{"formula": "first intermediate in the aqueous cleavage of the Si-N bond of SiCl(OH)2-NHSiH3 (a cluster model of nitride with leftover Cl) by H2F3⁻", "case": "3 further explicit waters, etchant at 1 mol/L, associative path; at this point: adduct", "xc": "B3LYP-D4/C-PCM", "Si-N distance (bond to the leaving group) [Å]": 1.713, "Si-F distance (new bond) [Å]": 1.703, "angle between the new bond and the bond to the leaving group [degrees]": 94}
{"formula": "gas-phase reaction TiI4 + PH3 → Ti(PH2)I3 + HI", "xc": "ωB97X-D3(BJ)", "Ti-P distance (new bond in the first product) [Å]": 2.37, "Ti-P Mayer bond order (new bond in the first product)": 1.17, "Hirshfeld charge on the Ti in the first product [e]": 0.20, "H-I distance (new bond in the second product) [Å]": 1.61, "H-I Mayer bond order (new bond in the second product)": 0.99}
{"formula": "In-Ga-Zn oxide (amorphous, 1:1:4 metal atomic ratio)", "case": "Zn atom (bonded to 4 O and 1 H; to 4 O without the defect; 1.71 Å from the defect) at an O vacancy with one H 3.0 Å away (charge -1; as H on metal; the missing O was bonded to 1 In and 2 Zn; the metals nearest to the vacant site are In at 1.5 Å, Zn at 1.7 Å, Zn at 2.6 Å, Ga at 3.1 Å and Zn at 3.1 Å)", "xc": "HSE06 on r2SCAN geometries", "remark": "such values missed their lab check; a learned potential made the glass; metals trap two of the electrons, and in HSE06 such forms are almost never as stable as charge +1; the sign means little, as η is near 1", "quadrupole coupling C_Q of ⁶⁷Zn [MHz]": -11.6}
{"formula": "amorphous In-Ga oxide (In:Ga = 3:1)", "case": "O atom (bonded to 3 In; to 4 In without the defect; 2.67 Å from the defect) at interstitial H (charge -1; as a hydroxyl; nearest metals In at 2.3 Å, In at 2.4 Å, In at 2.7 Å, In at 2.9 Å and In at 2.9 Å)", "xc": "LAK on r2SCAN geometries", "remark": "such values missed their lab check; a learned potential made the glass; metals trap two of the electrons, and in HSE06 such forms are almost never as stable as charge +1", "quadrupole coupling C_Q of ¹⁷O [MHz]": 3.35}
{"formula": "α-GaN", "case": "(Ca_Ga + In_Ga) complex, charge 0, spin 1/2, about C1 symmetry, nucleus: Ga with 4 N at 1.93 to 1.95 Å, 4.66 Å from the atom with the most spin", "xc": "DFT-HSE06", "quadrupole coupling eQVzz/h of ⁶⁹Ga [MHz]": -5.50, "field-gradient asymmetry η": 0.78, "net spin on the atom (in its Voronoi cell) [electrons]": 0.004, "net p spin on the atom (in its PAW sphere) [electrons]": 0.004, "net d spin on the atom (in its PAW sphere) [electrons]": 0.002}
{"formula": "F-43m phase of AlP with C-for-P substitution at 6.25% of the P positions (doping level 1.5×10²¹ cm⁻³)", "case": "periodic array of neutral dopants, at the undoped r2SCAN lattice, no spin-orbit coupling", "xc": "HSE06 on r2SCAN geometries", "remark": "this method missed its lab check", "optical effective mass of the holes [m_e]": 0.643, "unscreened plasma energy [eV]": 1.81}
{"formula": "α-cristobalite SiO2(101) with 4.9 single silanols per nm²", "case": "reaction O-Ru(C5H5)* + O3 → O-Ru(C5H5O3)* (oxidant's insertion; following O-H* + RuCp2 → O-Ru(C5H5)* + CpH; the grafted Ru is bonded to one O and one OH of the surface), 1.63 nm² cell", "xc": "RPBE//r2SCAN+rVV10", "remark": "not checked against measurements; a barrierless path may exist; a spin crossing wasn't calculated; its electronic state is in doubt; one determinant describes ozone poorly; the surface has already gained unpaired spins", "activation barrier (largest rise from a minimum to a saddle) [eV]": 0.86}
{"formula": "reaction SiH3N(CH3)2* → N(CH3)2* + SiH3* on Si-terminated PtSi(011) (axes b < a < c) precovered with 5.1 F per nm²", "case": "1.58 nm² cell", "xc": "rev-vdW-DF2", "remark": "this method missed its lab check on clean surfaces' barriers; the surface itself rearranges; the layer rearranges into a higher form than its reference, and a lower one may exist", "activation barrier from the adsorbed reactant [eV]": 0.89}